Simulation summary

1. PdSnSe3 [C2/m], at 300 K: r2SCAN+rVV10 cutoff frequency for 50% of the phonon heat transport 51 cm-1, cutoff frequency for 90% of the phonon heat transport 99 cm-1